{"compound": "AuAlSe2", "space_group": "Ibam, no. 72", "system": "Mg incorporated on the Al sublattice (Mg_{Al}), defect formation energy minimized over growth conditions", "method": "r²SCAN+rVV10 with HSE06 band edges", "formation energy with Fermi level at valence band top (charge 0) [eV]": 0.82, "formation energy with Fermi level at valence band top (charge -1) [eV]": 0.89}
{"compound": "Au3SnP7", "space_group": "P21/m, no. 11", "system": "As incorporated on the P sublattice (As_{P}), 2e (0.26, 0.25, 0.71), under optimal growth conditions for forming this defect", "method": "r²SCAN with HSE06 band edges", "formation energy with Fermi level at valence band top (charge 0) [eV]": 0.14}
{"compound": "wurtzite GaN", "space_group": "P63mc, no. 186", "system": "P incorporated on the Ga sublattice (P_{Ga}), defect formation energy minimized over growth conditions", "method": "r²SCAN with HSE06 band edges", "remark": "further charges may be stable", "formation energy with Fermi level at valence band top (charge +2) [eV]": -2.53, "formation energy with Fermi level at valence band top (charge +1) [eV]": 0.56, "formation energy with Fermi level at valence band top (charge 0) [eV]": 3.73}
{"compound": "PbB4O7", "space_group": "Pmn21, no. 31", "system": "Bi incorporated on the Pb sublattice (Bi_{Pb}), defect formation energy minimized over growth conditions", "method": "r²SCAN with HSE06 band edges", "remark": "further charges may be stable", "formation energy with Fermi level at valence band top (charge +1) [eV]": -2.44, "formation energy with Fermi level at valence band top (charge 0) [eV]": 1.83, "formation energy with Fermi level at valence band top (charge -1) [eV]": 6.82}